Simulation summary

Formula & Space group & Method & Theoretical energy gap [eV] \\
\hline
Na2In2TeSe3 & C2 & DFT-HSE06 & 2.3 \\
ZnIr$_{2}$Se$_{4}$ (zinc iridium selenide) & Fd$\bar{3}$m & SCAN0 & 2.5 \\